First-principles data

formula; system; method; maximum restoring force F_max on N [eV/Å]; upward displacement of the N atom at maximum force [Å]; trajectory angle to the surface normal upon detachment of the nitrogen [°]; lateral KE of the ejected N as it comes clear [eV]; lattice kinetic energy as the departing N atom clears the slab [eV]; largest displacement of any substrate atom when the nitrogen atom breaks free of the surface [Å]
pristine HfN(100); recoil ejection of N from the surface, single recoil event of 9.171 eV, outermost N knocked outward at 0° to the surface normal, 5 N-Hf bonds to the substrate, 0.82 nm² supercell at 0 K; r²SCAN molecular dynamics; 4.43; 1.87; 0; 0.00; 0.31; 0.07